Calculated properties

zinc-blende Ge₀.₅Si₀.₅, Al interstitial, ordered model, charge +1, no free-carrier scattering, 1e20 defects/cm³ | PBEsol (partly with r2SCAN force constants) + T-matrix and Boltzmann transport (remark: the same calculation in r2SCAN missed its lab check on dopants that give free carriers; from a small supercell, whose images affect the defect strongly; the real, disordered material conducts heat much less well) | drop in κ_lat at T = 300 K: 43 % | 300 K thermal resistivity rise due to defects: 7.0 m K/kW
unsupported (1̄11) nanosheet comprising 5 cationic layers of m-ZrO₂ (P21/c), at +1.5% biaxial strain, bare | one-shot HSE06 on r2SCAN+rVV10 orbitals and geometries (remark: not checked against measurements; the k-mesh can miss a band edge) | E_vac − E_CBM(bulk) averaged over both faces: 2.46 eV
OH-terminated amorphous SiO₂ (4.1 OH nm⁻²), reaction [C6H4N3]* + Ru(EtCp)2 → EtCp* + [C6H4N3]Ru(EtCp) (Ru(EtCp)2 = bis(ethylcyclopentadienyl)ruthenium) at a full inhibitor layer of benzotriazole (bound by benzotriazole + OH* → C6H4N3* + H2O; 2.1 per nm²), less one molecule per cell,, 1.45 nm² cell, gas at 10 Pa | transition-state theory on ωB97M-V//r2SCAN+rVV10 (remark: not checked against measurements; from a constrained structure, not a true saddle; one patch of a glass that a learned potential made; the reference layer relaxed to a lower form; the separated products may be too high; the slab has a lower form; with estimated vibrations) | log10 of the net rate per site in s⁻¹ at 150 °C, for this reaction in the absence of competing ones: -29.9 | log10 of the net rate per site in s⁻¹ at 250 °C, for this reaction in the absence of competing ones: -23.6 | log10 of the net rate per site in s⁻¹ at 350 °C, for this reaction in the absence of competing ones: -19.3
a-In–Ga–Zn–O with cation ratio In:Ga:Zn = 3:1:1, O atom (bonded to 3 In and 1 Zn; 1.63 Å from the defect) at interstitial H (charge +1; as a hydroxyl; nearest metals In at 2.4 Å, In at 2.8 Å, Zn at 2.8 Å, In at 2.8 Å and In at 2.9 Å) | DFT-r2SCAN (remark: such values missed their lab check; a learned potential made the glass; the sign means little, as η is near 1) | ¹⁷O NMR quadrupolar coupling parameter C_Q: -3.09 MHz | asymmetry parameter of the nuclear quadrupole interaction: 0.94
α-Al₂O₃(0001) (hydroxylated, bridging OH: 15.3 nm⁻²), band of the Mo-Cl stretch of Cl bonded to Mo (2 modes per cell) at the reacting site after the step O-H* + MoCl5 → O-MoCl4* + HCl, 1.4 nm² cell | rev-vdW-DF2 (remark: such values missed their lab check in r2SCAN+rVV10; the product may have lower forms; less sure, as it couples to atoms that were held) | intensity-weighted band centre (harmonic): 344 cm-1
dissociation of adsorbed CHCHO into adsorbed C₂H₂ and O on Cu(111) | harmonic transition-state theory on RPBE//rev-vdW-DF2 | log10 of the forward rate constant in s⁻¹ at 200 °C: -6.6 | log10 of the forward rate constant in s⁻¹ at 300 °C: -3.3 | log10 of the forward rate constant in s⁻¹ at 400 °C: -0.9 | log10 of the site-normalized backward rate constant in s⁻¹ at unit coverages, 300 °C: 3.7
O(2×1)/Mo(110) with threefold-hollow adsorption at θ_O = 0.5, Ru atom (bonded to 7 C) of intact adsorbed tricarbonyl(1,3-cyclohexadiene)ruthenium, coverage 0.89 per nm² | RPBE ΔSCF on r2SCAN+rVV10 geometries (remark: not checked against measurements; at best metastable, as a reacted form is lower; less sure for a transition metal in a compound) | core-level Ru 3d5/2 binding-energy shift (relative to Ru bonded to 7 C in gaseous Ru(chd)(CO)3, after adding the adsorbate-free surface's work function): -1.66 eV
reaction Ti(N(CH3)2)2(C2H5)Cl* → Ti(N(CH3)2)2Cl* + C2H5* on Al-terminated γ-TiAl(110) | r2SCAN+rVV10//rev-vdW-DF2 (remark: the same calculation in rev-vdW-DF2 missed its lab check; the energy of spin polarization is rev-vdW-DF2's; the slab's lower magnetic state isn't used) | activation barrier relative to the adsorbed reactant: 0.73 eV
amorphous InGaZnO₄ surface with 6.9 OH groups per square nanometer, reaction O-H* + SiCl4 → O-SiCl3* + HCl (first ligand exchange), 1.16 nm² cell | rev-vdW-DF2//r2SCAN+rVV10 (remark: r2SCAN+rVV10 missed its lab check on barriers; a higher saddle may lie on the way; one patch of a glass that a learned potential made) | activation energy from the adsorbed state: 0.38 eV | ΔE‡ relative to separated reactants: -0.54 eV | backward activation energy from the adsorbed product complex: 0.56 eV | overall barrier for reaction and desorption, taken as the largest uphill energy difference from any earlier to any later state: 0.38 eV
sublimation Zn4(C6H10NO2)4(Me)4(s) → Zn4(C6H10NO2)4(Me)4(g) (C6H10NO2 has SMILES O=C([O-])N1CCCCC1), molecular crystal, space group P42/n, 2 formula units per primitive cell | r2SCAN-D4//rev-vdW-DF2 (remark: the same calculation in rev-vdW-DF2 missed its lab check on differences between like compounds) | vibrationless sublimation energy Δ_subE at 0 K: 179.4 kJ/mol | Δ_subH at 298 K (approximated by static Δ_subE − 2RT): 174.4 kJ/mol | change in D4 dispersion energy on sublimation (static, gas minus crystal): 118.9 kJ/mol
gas-phase dissociative ionization e⁻ + ZrCl3(NMe2) → ZrCl2(NMe2)⁺ + Cl + 2 e⁻ | r2SCAN-D4//ωB97X-D3(BJ) (remark: not checked against measurements) | thermodynamic threshold (T = 0 K): 11.79 eV
Ti impurity at the Σ5 (310)[001] symmetric tilt grain boundary in face-centered cubic Rh, substituting for Rh 2.3 Å from the boundary plane, one solute atom per 0.91 nm² | DFT-r2SCAN (remark: this method missed its lab check) | energy change on moving the solute from a substitutional site in bulk Rh to the segregation site: -0.08 eV
adsorbed Ru(c-CCHCHCHCH)(C₂H₅)(CO)₂ on Ru(101̄5) | optB88-vdW//rev-vdW-DF2 (remark: the same calculation in rev-vdW-DF2 missed its lab check) | E_f (vs. Ru(s), CH₄(g), H₂O(g), H₂(g)): 6.90 eV
splitting of the silicon model compound SiH(SiH₃)₂-SiH₃ at the Si-Si bond by the OH⁻ anion in water, 3 further explicit waters, etchant at 1 mol/L, associative path | LC-ωPBE-D3(BJ)/SMD//B3LYP-D4 (remark: this method missed its lab check) | largest free energy barrier at 25 °C measured from the reactants or any preceding minimum: 84.9 kJ/mol | common logarithm of the transition-state theory (TST) rate per bond per second in 1 molar etchant at 25 °C: -2.1
gas-phase reaction Cu(acac)2 + HF → CuF(acac) + Hacac, acac: acetylacetonato | r2SCAN-D4//PBE0-D3(BJ) (remark: not checked against measurements; the saddle lies below the separated products; the barrier from the reactants' complex may be much higher) | single-step enthalpy barrier at 298 K from separated reactants: 6.9 kJ/mol
Si-O scission by HF (aqueous, HSQ cluster model SiH₂(OSiH₃)-OSiH₃), 3 further explicit waters, etchant at 1 mol/L, associative path | ωB97M-V/SMD//B3LYP-D4 (remark: this method missed its lab check) | Gibbs free energy of the reactant complex relative to the separated reactants at 25 °C: 33.0 kJ/mol | ΔG(separated reactants → TS1) for Si-F formation with 2 H transfers at 25 °C: 50.9 kJ/mol | ΔG_IM relative to the sum of the isolated reactants (adduct intermediate, T = 25 °C): 46.7 kJ/mol | Gibbs free energy ΔG at 25 °C of the second transition state, involving cleavage of the Si–O bond and 2 hydrogen transfers, referenced to infinitely separated reactants: 47.3 kJ/mol | relative Gibbs energy of the post-reaction complex (25 °C, separated reactants as zero): 23.9 kJ/mol
coherent, periodic (110) multilayer of perovskite-phase SrTiO₃ and LaAlO₃, 2 and 2 cation planes in turn, stress-free, space group P2/m | r2SCAN+rVV10 (remark: not checked against measurements) | fraction of O character at the top of the valence band: 0.97 | titanium character of the conduction-band-edge states: 0.87 | oxygen character of the conduction-band-edge states: 0.10
bare monoclinic-phase HfO₂ (1̄11) substrate, N atom (bonded to 2 C and Si, and to Hf of the surface) of intact adsorbed SiMe3(NMe2), coverage 0.76 per nm² | r2SCAN ΔSCF on r2SCAN+rVV10 geometries (remark: not checked against measurements) | binding-energy offset of the N 1s XPS peak from that of N bonded to 2 C and one Si in gas-phase N-(trimethylsilyl)dimethylamine: 0.64 eV | initial-state component of the N 1s chemical shift with respect to N with one Si and 2 C neighbours in N,N-dimethyltrimethylsilylamine vapour: 2.01 eV | final-state contribution to the N 1s core-level shift relative to N bonded to 2 C and Si in gas-phase SiMe3(NMe2): -1.37 eV
(Ca, Si) co-doped layered hexagonal GaN with 25% Ca and 25% Si on the cation sites, layers held flat, stress-free, one quasi-random Ga24Ca12Si12N48 cell | DFT-PBEsol (remark: not checked against measurements) | a lattice parameter: 3.429 angstrom | lattice constant c: 4.660 angstrom
the gas-phase dissociative ionization e⁻ + CH3F → CH3 + F⁺ + 2 e⁻ | CCSD(T)//ωB97X-D3(BJ) | thermodynamic threshold (T = 0 K): 21.99 eV
gas-phase reaction Sn(OtBu)4 + NH3 → Sn(NH2)(OtBu)3 + tBuOH | r2SCAN-D4//PBE0-D3(BJ) (remark: not checked against measurements) | enthalpy of reaction at 298 K: 36.3 kJ/mol
a-In–Ga–Zn–O with cation ratio In:Ga:Zn = 5:1:3, Ga atom (bonded to 4 O; 2.22 Å from the defect) at interstitial H (charge -1; as H on metal; nearest metals In at 1.9 Å, In at 2.1 Å, Ga at 2.2 Å, Zn at 3.0 Å and Zn at 3.1 Å) | LAK on r2SCAN geometries (remark: such values missed their lab check; a learned potential made the glass; usually not the lowest form at this charge) | ⁷¹Ga quadrupole coupling constant (C_Q): -13.2 MHz
N dangling bond (backed by two Si) near the interface of Si₂N₂O on Si(001), 4.7 Å into the amorphous Si2N2O from interface 2, total charge 0, reaction: N-H + H′2 → N-H′ + HH′ | r2SCAN+rVV10 + transition-state theory with a kT/h prefactor (remark: one path at one site in one model; not checked against measurements) | log10 of the ZPE-corrected forward rate constant in s⁻¹ at 125 °C: -20.4 | log10 of the ZPE-corrected forward rate constant in s⁻¹ at 400 °C: -6.6 | log10 of the backward rate constant in s⁻¹, including ZPE correction, at 125 °C: -20.4 | log10 of the backward rate constant in s⁻¹, including ZPE correction, at 400 °C: -6.5
free pair of neutral sodium and palladium atoms, lowest electronic state found, spin-unrestricted | scalar-relativistic CCSD(T) (remark: unlike r2SCAN's) | N↑ − N↓ at 0.6 Å separation: 3
SiBr₂I(a) → SiBrI(a) + Br(a) on the Si-terminated (112) face of the tetragonal polymorph of MoSi₂ | rev-vdW-DF2 (remark: not checked against measurements) | ΔE_rxn (species adsorbed separately): -0.45 eV
H atom transfer from adsorbed CHCC to the Si-terminated TaSi₂(101̄2) surface, leaving CCC* | RPBE//rev-vdW-DF2 (remark: not checked against measurements; the surface itself rearranges) | ΔE_rxn (species adsorbed separately): 0.39 eV
2H-WSe₂ (P63/mmc) with a substitutional Ta_W density of 3.2×10²⁰ cm⁻³ (2% of the W sublattice), bulk layered crystal, periodic array of neutral dopants, at the undoped r2SCAN+rVV10 lattice, no spin-orbit coupling | LAK on r2SCAN+rVV10 geometries (remark: the same calculation in HSE06 missed its lab check; the sampled k-points may miss some valleys) | hole Drude effective mass: 0.859 m0 | unscreened plasma frequency: 0.720 eV
an isolated pair of neutral Sn and Re atoms, lowest electronic state found, classical scattering by the repulsive part of the potential, by centre-of-mass energy | scalar-relativistic ωB97M-V (remark: not checked against measurements) | cross section for momentum transfer at an energy of 100 eV: 5.63 Å² | cross section for momentum transfer at an energy of 300 eV: 3.63 Å² | cross section for momentum transfer at an energy of 1000 eV: 2.08 Å² | cross section for momentum transfer at an energy of 3000 eV: 1.18 Å²
a-In–Ga–Zn–O with cation ratio In:Ga:Zn = 2:1:1, O atom (bonded to 1 In, 1 Ga and 1 Zn; 2.75 Å from the defect) at interstitial H (charge -1; as H on metal; nearest metals In at 1.8 Å, Ga at 2.6 Å, Zn at 2.7 Å, Zn at 2.7 Å and In at 2.7 Å) | DFT-r2SCAN (remark: such values missed their lab check; a learned potential made the glass; usually not the lowest form at this charge; includes a lasting rearrangement of the glass) | ¹⁷O NMR quadrupolar coupling parameter C_Q: 5.78 MHz | asymmetry parameter of the nuclear quadrupole interaction: 0.55
the gas-phase dissociative electron attachment e⁻ + 2-C5F8 → CF3CF2CCCF2⁻ + F, parent molecule: octafluoro-2-pentyne | B2GP-PLYP-D3(BJ)//ωB97X-D3(BJ) (remark: not checked against measurements) | thermodynamic threshold (T = 0 K): 2.56 eV
gas-phase reaction In(OtBu)3 + H2S → In(OtBu)2(SH) + tBuOH | ωB97M(2)//PBE0-D3(BJ) (remark: not checked against measurements) | enthalpy of reaction at 298 K: -49.2 kJ/mol
gaseous TiCl(NH2)2⁻, triplet, anion of: diamidochlorotitanium | ωB97X-D3(BJ) (remark: a ground state's spin is unsure) | d(Ti–Cl): 2.397 angstrom | Ti–N distance (center to ligand): 2.006 angstrom | smallest angle subtended at titanium by its chlorine and nitrogen neighbours: 118 deg | largest Cl–Ti–N bond angle: 126 deg | θ(N–Ti–N): 116 deg